DFT results

SevenNet-l3i5 (machine-learned potential) gives TiMoN in Imma, #74 a lowest optical phonon at the zone centre (negative if imaginary) of 135.2 cm⁻¹.
DFT-PBE predicts that Ag6InSn in P4/mmm has a lattice constant a of 4.290 Å and a lattice constant c of 8.355 Å.
DFT (LDA) predicts that a neutral Sn-on-Se antisite (next to 3 Sn) in TiSnS2Se2 in P3m1 (24-atom cell) has a calculated gap between filled and empty levels of 0.000 eV.
PBE+D3(BJ) gives B₈P₃N₅ in Cm, #8 (remark: doubtful: it includes the strain energy of another functional's geometry) a formation energy of -0.50 eV/atom.
DFT-PBE gives Sn₂GeSiO₈ in Pm, #6 a formation energy of -1.76 eV/atom.
rSCAN predicts that a neutral P-on-Ga antisite defect (site 3 of 3) in AlGa₃B₂P₆ in Pm, #6 (calculated in a cell of 24 atoms) (remark: doubtful) has a net spin moment of the cell of 0.141 μB and a largest spin moment on one atom of 0.038 μB.
PBE+D3(BJ) predicts that an atomically thin sheet of Ga₂TeSe in R3m, #160 (3-layer stack) (remark: doubtful) has an ionization potential of 5.34 eV.
DFT-PBE predicts that a S-for-N substitution (4-fold site) in BaSiN₂ in P2₁/c, #14 (1 out of 16) has a substitution energy of 2.28 eV.
DFT (r2SCAN) predicts that the (0001) surface plane of Sc₂O₃ (scandium sesquioxide) in R-3c, #167 (4.8 Å thick layer) has a surface energy of 1.66 J/m2.
DFT-PBE predicts that SnSi₂Ge₃(010) surface in Imm2, #44 (18.2 Å thick hydrogen-passivated film) has an ionization potential of 4.16 eV.
mBJ gives a neutral N vacancy in willemite-II Si3N4 in I-43d (28-atom cell) a calculated widest gap near the Fermi level of 2.398 eV and a calculated gap between filled and empty levels of 0.000 eV. As measured, undoped Si3N4 (amorphous) has a band gap of 5.0 eV (298 K).
PET-OMAD-S (machine-learned potential) predicts that SnSi₃ in Fmm2, #42 has a bulk modulus of 66 GPa.
DFT (r2SCAN) predicts that CuAg₃SO in R3m, #160 has an electron effective mass of 0.51 m_e.
revPBE predicts that the (11-20) surface of MoSi3C4 in P3m1 (6.2 Å film) has an ionization potential of 4.41 eV.
DFT (r2SCAN) gives In2GaAl2Sb5 in Cm a hole mass (harmonic mean over directions) of 0.089 m_e.
MACE-MPA-0+D3(BJ) (machine-learned potential) gives a neutral Ga vacancy in ScInAlGaO6 in R3 (40-atom cell, from the pure elements) a formation energy of 8.72 eV.
DFT-PBE gives a neutral H interstitial in Pb2HfTiO6 in I4mm (30-atom cell) a calculated gap between filled and empty levels of 0.000 eV.
DFT (r2SCAN) gives Nb₂CN(100) surface in Imm2, #44 (4.5 Å thick layer) a density of states within about 0.2 eV of the Fermi level of 0.701 states/eV per atom.
DFT-PBEsol predicts that GaAl₂P₃ in C222, #21 has a lattice constant a of 5.462 Å, a lattice constant b of 16.38 Å and a lattice constant c of 5.461 Å.
DFT (LDA) gives the (111) surface plane of Ge (germanium) (9.8 Å thick hydrogen-passivated film) an ionization potential of 4.03 eV.
DFT-PBEsol predicts that InSb (indium monoantimonide) in Imm2, #44 has a lattice constant a of 5.576 Å, a lattice constant b of 5.975 Å, a lattice constant c of 3.207 Å, a density of 7.354 g/cm³, a mean distance to the nearest neighbour of 3.002 Å and a shortest distance between two atoms of 3.002 Å. Measurements on InSb (F-43m) find a density of 5.789 g/cm³ (single crystal, 293 K).
PBE+D4 gives Al₄P₂AsSb(010) surface in Cm, #8 (8.1 Å thick layer) an electron affinity of 4.30 eV.
DFT (LDA) gives Cu₂AlGaS₄ in I-4, #82 a volume of 17.7 Å³/atom.
DFT (LDA) gives a (010)-oriented film of LaYO₃ (lanthanum yttriate) (thickness ≈ 8 Å, indices referred to the ordered cell) an ionization potential of 4.58 eV.
HSE06@PBE predicts that an atomically thin sheet of Ga₂SeS in P6₃mc, #186 (1 layer thick) has a calculated smallest direct gap of 3.281 eV.
PET-OMAD-S (machine-learned potential) gives the (111) surface of Cu2O in Pn-3m (4.9 Å film) a surface energy of 0.86 J/m2.
MACE-MPA-0 (machine-learned potential) predicts that In₂GaAs₃ in P3m1, #156 has a formation energy of -0.26 eV/atom.
vdW-DF-C09 predicts that a neutral Pb-on-Si antisite (site 4 of 4) in PbSi4C5 in R3m (30-atom cell, from the pure elements) (remark: doubtful: it includes the strain energy of another functional's geometry) has a formation energy of 3.95 eV.
DFT (r2SCAN) gives a neutral vacancy on the Ga sublattice (next to 4 Sb) in Ga₃AsSb₂ in I-4m2, #119 (calculated in a cell of 30 atoms) a calculated widest gap near the Fermi level of 0.272 eV and a calculated gap between filled and empty levels of 0.000 eV.
DFT-PBE predicts that a neutral vacancy on the F sublattice (1-fold site) in CsTlSnF₆ in P3m1, #156 (calculated in a cell of 27 atoms) (remark: doubtful) has a largest spin moment on one atom of 0.105 μB.
DFT-PBE predicts that Ga₄SeS₅ in P1, #1 has a mean distance from S to its 2 nearest neighbours of 2.341 Å.
r2SCAN+rVV10 gives WMoSeTeS₂ in P3m1, #156 a formation energy of -0.69 eV/atom.